ordered HgS₀.₇₅Se₀.₂₅ (space group P3m1), lattice fixed to that of Cd₄S₃Se
functional: DFT (r2SCAN)
calculated band gap: 0.0 eV

ordered In₀.₅Ga₀.₅As₀.₅Sb₀.₅ (space group Pmm2)
functional: DFT (PBEsol)
density: 5.572 g/cm³
mean distance to the nearest neighbour: 2.582 Å
lattice constant a: 4.286 Å
lattice constant b: 4.324 Å
lattice constant c: 6.130 Å
mean distance from the Ga site to its 4 nearest neighbours: 2.580 Å

platinum thallium bismuth bromide (Pt₄Tl₂Bi₃Br₃), 2D form
functional: GLLB-SC
calculated band gap: 2.3 eV

HfRuP (space group P-62m)
functional: DFT (PBEsol)
density of states within about 0.2 eV of the Fermi level: 0.591 states/eV per atom

ordered W₀.₅Mo₀.₅SeTe (space group P3m1), (0001) biaxial strain, ε = -1.5%
functional: hybrid DFT (HSE06)
calculated smallest direct gap: 1.760 eV

litharge (PbO)
functional: PBE+D3
lowest optical phonon at the zone centre (negative if imaginary): 75.30 cm⁻¹

Co₃Pd intermetallic (space group P-3m1), [0001] axis strained uniaxially by +1.5%
functional: DFT (PBEsol)
volume: 12 Å³/atom

YGa4BN6 (space group P3m1)
functional: DFT (PBEsol)
density: 5.604 g/cm³
mean distance to the nearest neighbour: 1.877 Å
lattice constant a: 3.180 Å
lattice constant c: 15.66 Å
mean distance from the Y site to its 4 nearest neighbours: 2.156 Å

CdSnO2 (space group P4/nmm)
functional: rev-vdW-DF2
formation energy: -1.1 eV/atom

ZrTi7Si8 (space group Amm2), -1.6% biaxial strain in the (100) plane
functional: PET-OMAD-S (machine-learned potential)
volume: 15 Å³/atom

Sr2HfSnO6 (space group P4/mmm)
functional: DFT (PBE)
calculated smallest direct gap: 3.081 eV

ordered Sc₀.₅In₀.₅N (space group P3m1)
functional: DFT (PBE)
calculated smallest direct gap: 1.375 eV

LiMgPt4 (space group P-6)
functional: DFT (PBEsol)
lattice constant a: 4.733 Å
lattice constant c: 4.519 Å
density: 15.37 g/cm³
mean distance to the nearest neighbour: 2.718 Å

CsOs2O6 (space group Fd-3m), +1.5% biaxial strain in the (001) plane
functional: DFT (PBE)
density of states within about 0.4 eV of the Fermi level: 0.641 states/eV per atom
energy relative to the unstrained cell: 5.292 meV/atom
mean in-plane stress, positive in tension: 3.675 GPa

nickel vanadium oxide (NiV₂O₆), 2D form, in-plane strain: +0.5%, biaxial
functional: DFT (PBEsol)
net magnetic moment: 0.2 μB/atom

MnSiO₄ (space group Cmmm)
functional: PET-OMat-S (machine-learned potential)
remark: not the ground state
volume: 9 Å³/atom

titanium tantalum niobium oxide (TiTa₂NbO₈) (space group Immm)
functional: DFT (LDA)
density of states within about 0.4 eV of the Fermi level: 0.522 states/eV per atom

NaGe3P3 (space group Pmc21), -3% biaxial strain in the (001) plane, other dimensions held
functional: DFT (PBE)
energy relative to the unstrained cell: 12.32 meV/atom
mean in-plane stress, positive in tension: -2.940 GPa

PdPtSi2 (space group P21/m)
functional: PET-OMat-S (machine-learned potential)
lowest optical phonon at the zone centre (negative if imaginary): 44.27 cm⁻¹

WO2 (space group P63/mmc)
functional: GW (G0W0 from PBE)
calculated band gap: 1.6 eV

HfO2 (space group Pca21), +2% uniaxial strain along [100], other dimensions held
functional: HSE06@PBE
calculated smallest direct gap: 6.517 eV
expt.: unstrained HfO2 (phase not stated): smallest direct gap 5.9 eV

GaVC2 (space group P3m1), +2.4% biaxial strain in the (0001) plane
functional: DFT (PBEsol)
remark: doubtful
strain normal to the (0001) plane: -3.119 %

GeSi₂O₆ (space group C2), [100] axis strained uniaxially by +2.4%
functional: DFT (PBE)
remark: doubtful
hole mass (harmonic mean over directions): 3.229 m_e

Pb2SnTiO6 (space group Pmm2), +4.5% shear strain between [100] and [001]
functional: DFT (PBE)
energy relative to the unstrained cell: 2.259 meV/atom
shear stress: 1.151 GPa